DFT results

Q: What does PET-OMat-S (machine-learned potential) give for tetragonal NiFe$_{2}$As (I$\bar{4}$, no. 82)?
A: The softest optical mode frequency at q = 0 (negative if unstable) is 55.29 cm^-1.

Task: estimate the LDA result for rhombohedral Sb$_{3}$Se$_{4}$ (R$\bar{3}$m, no. 166).
Answer: softest optical mode frequency at q = 0 (negative if unstable) 47.64 cm^-1

Q: What does MEAM (force field) give for orthorhombic Co$_{2}$Fe$_{3}$Mn (Cmmm, no. 65)?
A: The softest optical mode frequency at q = 0 (negative if unstable) is 96.13 cm^-1.

Q: What does MACE-MPA-0 (machine-learned potential) give for tetragonal NiV$_{8}$ (I4/mmm, no. 139)?
A: The softest optical mode frequency at q = 0 (negative if unstable) is 118.1 cm^-1.

Q: What does PBEsol give for Sr8Ca (I4/mmm)?
A: The softest optical mode frequency at q = 0 (negative if unstable) is 59.08 cm^-1.

Q: What does PBEsol give for V2TiO5 (Cmcm)?
A: The softest optical mode frequency at q = 0 (negative if unstable) is 87.84 cm^-1.

Task: estimate the PBEsol result for tetragonal YCa$_{8}$ (I4/mmm, no. 139).
Answer: softest optical mode frequency at q = 0 (negative if unstable) 88.85 cm^-1

Q: What does PET-MAD-S 1.6 (machine-learned potential) give for monoclinic AlFrPo$_{2}$ (C2/c, no. 15) (remark: doubtful: it relaxed to a cell whose proportions differ from the given one's by over 8%)?
A: The softest optical mode frequency at q = 0 (negative if unstable) is 26.92 cm^-1.

Q: What does PBEsol give for tetragonal Zr$_{5}$Hf$_{4}$Mg (P4/mmm, no. 123)?
A: The softest optical mode frequency at q = 0 (negative if unstable) is 32.95 cm^-1.

Task: estimate the PBEsol result for orthorhombic Zn$_{2}$Ir$_{3}$Y$_{3}$Mg (Amm2, no. 38).
Answer: softest optical mode frequency at q = 0 (negative if unstable) 86.80 cm^-1

Q: What does PBEsol give for monoclinic NbTaP$_{2}$ (Pc, no. 7)?
A: The softest optical mode frequency at q = 0 (negative if unstable) is 137.2 cm^-1.

Task: estimate the PET-OMAD-S+D3(BJ) (machine-learned potential) result for monoclinic Sb$_{2}$SeTe$_{2}$ (C2/m, no. 12).
Answer: softest optical mode frequency at q = 0 (negative if unstable) 41.41 cm^-1

Q: What does PBEsol give for orthorhombic MoZrN$_{2}$ (Pnma, no. 62)?
A: The softest optical mode frequency at q = 0 (negative if unstable) is 114.0 cm^-1.

Task: estimate the PET-MAD-S 1.6 (machine-learned potential) result for tetragonal TaBa$_{2}$S$_{2}$Se$_{2}$ (I4/mmm, no. 139).
Answer: softest optical mode frequency at q = 0 (negative if unstable) 61.16 cm^-1

Q: What does PET-OMAD-S (machine-learned potential) give for tetragonal InAu$_{2}$Zr$_{3}$ (P4/mmm, no. 123)?
A: The softest optical mode frequency at q = 0 (negative if unstable) is 57.45 cm^-1.

Task: estimate the PET-MAD-S 1.6 (machine-learned potential) result for cubic InAgPtSc (F$\bar{4}$3m, no. 216).
Answer: softest optical mode frequency at q = 0 (negative if unstable) 81.31 cm^-1

Q: What does PET-OMat-S (machine-learned potential) give for monoclinic PtLa$_{6}$Se$_{5}$ (C2/m, no. 12)?
A: The softest optical mode frequency at q = 0 (negative if unstable) is 69.25 cm^-1.

Task: estimate the PET-OMat-S (machine-learned potential) result for Cr3Al4 (I4/mmm).
Answer: softest optical mode frequency at q = 0 (negative if unstable) 145.7 cm^-1

Task: estimate the PET-OMat-S (machine-learned potential) result for tetragonal CuRu$_{2}$Sc$_{3}$ (P4/mmm, no. 123).
Answer: softest optical mode frequency at q = 0 (negative if unstable) 87.57 cm^-1

Task: estimate the EAM (force field) result for Mg4Pt2PdAu (R-3m).
Answer: softest optical mode frequency at q = 0 (negative if unstable) 65.55 cm^-1

Task: estimate the PET-OMat-S (machine-learned potential) result for hexagonal Ga$_{5}$IrZr$_{3}$ (P$\bar{6}$2m, no. 189).
Answer: softest optical mode frequency at q = 0 (negative if unstable) 103.9 cm^-1

Q: What does PBEsol give for tetragonal PdRu$_{4}$Ti$_{5}$ (P4/mmm, no. 123)?
A: The softest optical mode frequency at q = 0 (negative if unstable) is 65.78 cm^-1.

Task: estimate the PET-MAD-S 1.6 (machine-learned potential) result for tetragonal GaPtNb$_{6}$ (I4/mmm, no. 139).
Answer: softest optical mode frequency at q = 0 (negative if unstable) 60.75 cm^-1

Q: What does PBEsol give for tetragonal Co$_{4}$FeMn$_{5}$ (P4/mmm, no. 123)?
A: The softest optical mode frequency at q = 0 (negative if unstable) is 98.45 cm^-1.